DFT results

Calculations on trigonal CNbW (space group P3m1, No. 156) (uniaxially strained by +1% along [11-20]) with DFT-PBE yield a D(E) averaged from about 0.2 eV below to about 0.2 eV above EF of 0.357 states/eV per atom and a Fermi velocity averaged over the Fermi surface of 6.301 10⁵ m/s. With r2SCAN+rVV10, we obtain for tetragonal N2Se2VW (space group P4/mmm, No. 123) ((001) biaxial strain, ε = -1.5%) (remark: doubtful: the average over energy may be far from the value at the Fermi level itself, and can even change the other way) a D(E) averaged from about 0.2 eV below to about 0.2 eV above EF of 0.424 states/eV per atom and a spin polarisation in the vicinity of the Fermi level of 15.63 %. With DFT-PBE, we obtain for HFeS2 (space group Cmcm) (at 12 GPa) (remark: doubtful) a D(E) averaged from about 0.2 eV below to about 0.2 eV above EF of 0.735 states/eV per atom. With DFT (LDA), we obtain for hexagonal CdIn (space group P-6m2, No. 187) a D(E) averaged from about 0.2 eV below to about 0.2 eV above EF of 0.404 states/eV per atom and a Fermi velocity averaged over the Fermi surface of 13.65 10⁵ m/s.